formula	space group	case	method	remark	result
In4HgSeS2	P2/m	-	r2SCAN	-	V/N 24 Å³/atom
orthorhombic VW3	Immm, No. 71	-	PBEsol	-	near-Fermi-level density of states (DOS, window half-width ≈ 0.4 eV) 0.456 states/eV per atom
monoclinic HfZrTi2Te8	P2_1/m, No. 11	2 + 2 superlattice	r²SCAN+D3(BJ)	-	mean nearest-neighbour (NN) distance of zirconium for a coordination number of 6 2.874 Å; mean nearest-neighbour (NN) distance of hafnium for a coordination number of 6 2.852 Å
tetragonal Fe2Co4AlGa	P4/mmm, No. 123	1 + 1 superlattice	AM05	-	magnetization M 1.2 μB per atom
Ta2CSeTe	-	sheet	r²SCAN+D3(BJ)	-	calculated E_gap 0.0 eV
tetragonal SrPtSn2Ge	I4mm, No. 107	-	HSE06	-	V/N 24 Å³/atom
BaMg2AuCd	I4mm	-	LDA	-	calculated E_gap 0.0 eV
Mg2PtCu3	R-3m	-	MACE-MPA-0 (machine-learned potential)	-	elastic stiffness c44 44.24 GPa; highest Γ-point phonon frequency of the simulation cell 295.4 cm-1; Poisson's ratio (Voigt–Reuss–Hill average) 0.304; polycrystalline longitudinal sound velocity 4.614 km/s; polycrystalline transverse sound velocity 2.448 km/s; Debye temperature derived from elastic moduli 329.7 K
tetragonal Ti2CrCo	P4/mmm, No. 123	-	PBEsol	-	formation energy per atom -0.2 eV atom⁻¹
orthorhombic TiMo	Pmma, No. 51	2 + 2 superlattice	r2SCAN	-	mean nearest-neighbour (NN) distance of molybdenum for a coordination number of 11 2.854 Å
orthorhombic CoNiInBi	Pmn2_1, No. 31	-	PBEsol+DMFT	-	calculated E_gap 0.0 eV
orthorhombic YLuGe2	Pmma, No. 51	1 + 1 superlattice	r²SCAN+SOC	-	near-Fermi-level density of states (DOS, window half-width ≈ 0.4 eV) 0.436 states/eV per atom
GdAlGa	P6/mmm	1 + 1 superlattice	r2SCAN	-	magnetization M 2.4 μB per atom
monoclinic TaMoVCrC2	Pm, No. 6	1 + 1 superlattice	r2SCAN	-	near-Fermi-level density of states (DOS, window half-width ≈ 0.4 eV) 0.634 states/eV per atom
Sc6Ru4FeCo	Pmmm	1 + 1 superlattice	AM05	doubtful: it includes the strain energy of another functional's geometry	formation energy per atom -0.4 eV atom⁻¹
cubic LaAu4In	F-43m, No. 216	-	PET-OMat-S (machine-learned potential)	-	formation energy per atom -0.5 eV atom⁻¹